r2SCAN+SOC run on TaNbGe₂Si₂ [C2/m] finished: E_form = -0.3 eV atom⁻¹
HSE06 run on Li₂HgGeS₂Se₂ [C2] finished: E_form = -0.8 eV atom⁻¹
PBEsol run on In5N4P [R3m] finished: E_form = 0.1 eV atom⁻¹
rev-vdW-DF2 run on Mo₄Al₃Pt [Fmm2] (remark: doubtful: it includes the strain energy of another functional's geometry) finished: E_form = -0.2 eV atom⁻¹
HSE06 run on Zn₂NiSi [P6₃/mmc] (remark: doubtful: it includes the strain energy of another functional's geometry) finished: E_form = -0.2 eV atom⁻¹
r2SCAN run on Y2Se3 [C2/m] finished: E_form = -2.2 eV atom⁻¹
r2SCAN run on LaSeO₃F [P1̄] finished: E_form = -2.5 eV atom⁻¹
r2SCAN+SOC run on HfTa₃In₈ [I4/mmm] finished: E_form = 0.0 eV atom⁻¹